With LAK ΔSCF on r2SCAN geometries, we obtain for a metal with a share of the trapped electrons at interstitial H (charge -1; with two electrons trapped on metals) in a-InGaZnO (In:Ga:Zn = 3:1:1) (remark: not checked against measurements; a learned potential made the glass; without the cell's charged background, about 0.2 eV higher per unit of positive charge; most sites may ionize in a larger cell; some sites aren't minima in HSE06; some sites include a lasting rearrangement of the glass; most sites are probably less stable than at charge +1) an average Zn 2p chemical shift at 8 zinc sites from the mean zinc binding energy in the defect-free film of -0.07 eV, a Zn 2p XPS binding-energy shift from the element's average in the defect-free film (lowest of 8 sites occupied by Zn) of -0.45 eV and a Zn 2p chemical shift with respect to the average Zn 2p binding energy in the defect-free film, highest of 8 sites where that atom is zinc of 0.24 eV.

Calculations on a nitrogen dopant on an oxygen site in ordered Hf₀.₅Zr₀.₅O₂ (#7) (O site, CN = 2 Hf + 1 Zr, ⟨d⟩ = 2.11 Å, M = 1 μB (q = 0) and 0 μB (q = -1), metastable geometry for q = -1) with HISS (remark: one charge is never the lowest (negative U); this method missed its lab check) yield an acceptor ionization energy (-/0) of 2.97 eV and a (-/0) charge transition level below the CBM of 3.53 eV.

Calculations on a platinum dopant on a boron site in cubic boron nitride (#216) with G0W0@r2SCAN + r2SCAN relaxation energies (remark: spin-orbit coupling matters here, and is left out; less sure for a partly filled d or f shell; a charge may not be stable; an unsure finite-size correction; the host's gap may be too narrow; not converged with the cell's size; not checked against measurements) yield a (2+/3+) charge transition level above the VBM of 0.01 eV.

With ωB97M-V/SMD//B3LYP-D4, we obtain for water-induced Si–O bond scission in aqueous Si(OH)₂F-OSi(OH)₃ (a molecular model of SiO₂) (neat H₂O, associative path, 4 added explicit H₂O) (remark: this method missed its lab check) a ΔG of the reactant complex vs. separated reactants (25 °C) of 4.5 kJ/mol, a Gibbs free energy change at 25 °C from the separated reactants to transition state 1 (Si-O bond-forming step) of 33.3 kJ/mol, a Gibbs energy change from the separated reactants to the first intermediate (adduct) at 25 °C of 30.9 kJ/mol, a Gibbs free energy of the second transition state (H transfer) relative to the separated reactants at 25 °C of 44.2 kJ/mol, a G_rel of intermediate 2 (adduct, 25 °C, reference: reactants at infinite separation) of 43.9 kJ/mol and a Gibbs energy ΔG of transition state 3 (hydrogen transfer step) with respect to infinitely separated reactants at 25 °C of 50.3 kJ/mol.

Calculations on the etch step (*Si)(*SiH)Si(OH)2 + H2O(g) + H2O(g) → (*Si)Si(OH)3 + *SiH2 + H2O(g) (H2O breaking the Si-Si chain bond, with a second H2O as the proton's relay; once the site has reacted with 1 H2O) on (110)-oriented silicon in which every top surface atom carries one H atom (1.25 nm² surface cell) with RPBE//r2SCAN+rVV10 (remark: not checked against measurements) yield a combined adsorption energy E_ads of both molecules in the pre-reaction complex (negative if favourable) of -0.41 eV, a ΣE(isolated products) − ΣE(isolated reactants) of 0.44 eV, a relative energy of the adsorbed product state (separated reactants = 0) of 0.54 eV and a desorption energy E_des of the volatile product of -0.10 eV.

With r²SCAN, we obtain for an O atom (bonded to 1 Ga and 3 Zn; 2.76 Å from the defect) at interstitial H (charge -1; as H on metal; nearest metals Zn at 1.7 Å, Ga at 1.7 Å, Zn at 2.5 Å, Zn at 2.9 Å and Zn at 3.1 Å) in a-InGaZnO (In:Ga:Zn = 1:3:6) (remark: such values missed their lab check; a learned potential made the glass; usually not the lowest form at this charge) a ¹⁷O NMR quadrupolar coupling parameter C_Q of -2.10 MHz and an asymmetry parameter of the nuclear quadrupole interaction of 0.60.

Calculations on gaseous Rh(iPr-amd)(CO) (name: carbonyl(N,N'-diisopropylacetamidinato)rhodium) with binary-encounter-Bethe (BEB) theory on G0W0 levels//ωB97X-D3(BJ) (remark: not checked against measurements) yield a total EI cross section (50 eV) of 36.2 Å², a total EI cross section (70 eV) of 38.3 Å², a total EI cross section (100 eV) of 37.4 Å², a total EI cross section (200 eV) of 30.0 Å², a total EI cross section (500 eV) of 17.7 Å² and a total EI cross section (1000 eV) of 10.8 Å².

Calculations on a free-standing fluorite (Fm-3m) CeO₂(100) slab with 6 cation layers (surface oxygen replaced by chlorine (2 Cl per O), 1 O exchanged per side per 29 Å²) with HSE06 on r2SCAN+rVV10 geometries (remark: not checked against measurements; the k-mesh can miss a band edge) yield a bulk-referenced electron affinity (average of the two surfaces) of 6.35 eV.

With harmonic transition-state theory on RPBE//rev-vdW-DF2, we obtain for the decomposition of adsorbed SiHF₂ to adsorbed SiF₂ and adsorbed H on silicon-terminated HfSi(210) (indexed with b < c < a) a log10 of the forward rate coefficient in s⁻¹ at 200 °C of 10.2, a log10 of the forward rate coefficient in s⁻¹ at 300 °C of 10.7, a log10 of the forward rate coefficient in s⁻¹ at 400 °C of 11.0 and a log10 of the reverse rate constant in s⁻¹ at 300 °C, per site at unit coverages of 11.7.

Calculations on Sn at the coincidence interface of Ru(0001) with Ti-terminated TiN(111) (one solute atom per 1.01 nm², matched at 16:13 surface cells, rotated by 13.9°, TiN strained by 0.3% and 0.3%) with r²SCAN (remark: not checked against measurements; an idealized interface, with no sites tried inside the TiN; the conductor would break within itself first) yield a surface segregation energy, substitutional solute in bulk Ru to the TiN fracture surface, negative if bound of -1.71 eV.

Calculations on an O atom (bonded to 3 Al at 1.80 to 1.88 Å; 2.5 Å from the defect's centre; 1.9 Å into the amorphous Al2O3 from the interface) at an O vacancy (charge 0; 1.0 Å into the amorphous Al2O3 from the interface) in a stack of a-Al₂O₃/β-Ga₂O₃(2̄01) with HSE (remark: one small model of the interface; the glass has partly ordered) yield a ground-state IAO charge of O of -0.90 e.

With r²SCAN, we obtain for interstitial manganese (Mnᵢ) diffusion in alpha-aluminum(III) oxide (#167) (path: the lowest for long-range travel within one plane, charge +1) (remark: a change of spin could lower the barrier; a rival form or path lies close; the supercell may bias an open shell's anisotropy; not checked against measurements) a lowest eigenvalue of the saddle-point elastic dipole tensor relative to the orientation-averaged ground state (positive for lattice expansion) of 5.1 eV, a ΔP2 (ΔP1 ≤ ΔP2 ≤ ΔP3), principal values of the saddle-point elastic dipole minus the orientation-averaged ground-state dipole, positive = expansive of 16.0 eV and a maximum eigenvalue of the elastic dipole difference P_saddle − ⟨Pgs⟩, with ⟨ ⟩ the average over orientations (positive = expansive) of 20.2 eV.

With HSE06 ΔSCF on r2SCAN+rVV10 geometries, we obtain for a C atom (bonded to 3 H and In; C-In 2.17 Å) of intact adsorbed InMe3 on bare GaN(10-10) (coverage 1.01 per nm²) (remark: its lab check passed, but had no case like this; at best metastable, as a reacted form is lower) a C 1s binding energy (referenced to the vacuum level of the adsorbate-free surface, calibrated to one measured line) of 288.26 eV.

With PBEsol on r2SCAN geometries, we obtain for amorphous Ta₅₀Si₂₀N₃₀ with one added Bi atom (inserted into the largest voids, then relaxed, average over sites) (remark: the same calculation in r2SCAN missed its lab check; a learned potential made the glass; single hops understate the barrier to diffusion) a minimum migration energy for one hop of 2.52 eV.

Calculations on a defect pair of an indium dopant on a hafnium site and copper in an interstitial position in monoclinic hafnium(IV) oxide (charge -1, spin 1/2, about C1 symmetry, nucleus: Hf with 7 O at 2.07 to 2.28 Å and 1 Cu at 2.69 Å, 2.69 Å from the atom with the most spin) with r2SCAN on HSE06 geometries (remark: this charge is never the stable one) yield a local spin population from Voronoi analysis of 0.089 electrons.

Calculations on a bilayer of GaSe-type GaInS2 (S-Ga-In-S from the bottom) on HfSe2 sliding from AbC AbbA to AbC BccB stacking (sites lettered from the bottom, anions in capitals, strained to a common lattice) with optB86b-vdW (remark: not checked against measurements) yield a unit-cell parameter of 3.726 angstrom, a Δ(V_vac,top − V_vac,bottom) of -28.6 mV and a switchable 2D sheet polarization (half the size of the change in dipole per area normal to the plane) of 0.127 pC/m.

Calculations on a surface Pt atom (bonded to 9 Pt, and to Si of the adsorbate; 0.1 Å above the adsorbate-free surface's top heavy atom; one of 2 alike) beside reacted SiH3(NiPr2) (split into C6H14NSi (on Pt) and 3 × H (on Pt)) on clean Pt(111) (coverage 0.94 × 10¹⁴ cm⁻²) with r2SCAN+rVV10 (remark: other products may be lower) yield a shortest Pt–Pt bond of 2.72 angstrom, a longest Pt-Pt bond distance of 2.96 angstrom and a Pt–Si bond length to the adsorbate of 2.28 angstrom.

With r²SCAN, we obtain for Ru substituting for Al at the Σ5 (210)[001] symmetric tilt grain boundary in NiAl with the CsCl structure (1 solute atom per 0.73 nm²) (remark: not checked against measurements; the host has moments that may be an artifact) a solute-induced change in the work of separation per solute atom in the Rice-Wang model, solute staying where cleavage leaves it (negative = embrittling) of 1.37 eV, a change in ideal work of separation per area, solute remaining where cleavage leaves it of 0.30 J m-2 and a free surface segregation energy E_seg (bulk NiAl substitutional reference, solute not moved from its as-cleaved site, exothermic negative) of 0.11 eV.

Calculations on cubic elemental ruthenium (#225) (under uniaxial compression along [110], all other stress components relaxed) with RPBE (remark: the structure may change to another form before the highest stress; past the first instability in r2SCAN) yield a compressive load per unit instantaneous area at 26% axial shortening of 232.5 GPa, a compressive load per unit instantaneous area at 28% axial shortening of 274.7 GPa and a compressive load per unit instantaneous area at 30% axial shortening of 335.1 GPa.

With r2SCAN+rVV10, we obtain for polar orthorhombic (Pca21) HfO2 with Mg on 6.25% of the cation sites and compensating vacancies on 3.12% of the O sites ((111) film at +2% biaxial strain, one quasi-random Hf30Mg2O62 cell, lowest unconstrained path found for polarization reversal in 32 formula units) (remark: not checked against measurements) a ferroelectric switching barrier of 23.7 meV per formula unit.

With ωB97M-V/SMD//B3LYP-D4, we obtain for the aqueous cleavage of the Al-N bond of Al(OH)2(H2O)-NH2 (a cluster model of AlN) by H3PO4 (3 further explicit waters, etchant at 1 mol/L, an alternative to the lowest path found, a path on which the metal first binds the new group) (remark: this method missed its lab check; the metal has fewer neighbors than in many solids, so may react far more easily than its film; the metal may hold too few waters; ωB97M-V's barriers on metals are below measured ones) an activation free energy at 25 °C (largest rise from the reactants or any earlier minimum) of 43.4 kJ/mol.

With HISS, we obtain for a defect pair of a sulfur dopant on an oxygen site and an oxygen vacancy in β-gallium sesquioxide (#12) (O sites with 3 Ga ligands, mean bond length 1.91 Å, and 3 Ga ligands, mean bond length 1.91 Å, net spin moment 0 μB when the charge is +2 and 1 μB when it is +1, metastable geometry at charge +2) (remark: one charge is never the lowest (negative U); the host also self-traps holes; such values missed their lab check) a vertical transition energy for radiative hole capture, initial charge state +1 of 2.42 eV.

Calculations on a C atom (in CH3; bonded to 3 H, and to Ga of the surface) of the adsorbed product of the step AlMe3 → AlMe2* + Me* on bare GaAs(110) (coverage 0.74 per nm²) with r2SCAN on r2SCAN+rVV10 geometries (remark: the product may have lower forms) yield an initial-state Bader charge of C (no core hole) of -0.37 e, a final-state Bader charge of C, including the core-hole charge of -1.21 e and a number of electrons gained by the adsorbate on core-hole formation from Bader analysis, which overestimates the charge transfer of 0.42.

Calculations on a defect pair of a tungsten dopant on an indium site and an oxygen self-interstitial in monoclinic indium gallium zinc oxide (#10) (ordered cation arrangement, at the In site with 6 O nearest neighbours, mean distance 2.19 Å, net magnetization 0 μB in charge state +1 and 1 μB in charge state 0, metastable structure in charge state +1) with DD-r2SCAN (remark: such barriers missed their lab check, and real ones can be far lower) yield a classical barrier for electron capture at charge state +1 (configuration-coordinate diagram) of 0.01 eV, a non-radiative electron-capture barrier by Marcus theory, starting from charge state +1 of 0.01 eV, an Eb,p (classical, CC diagram, q = 0 before capture) of 1.31 eV and a hole capture barrier from Marcus theory (initial charge state 0) of 1.05 eV.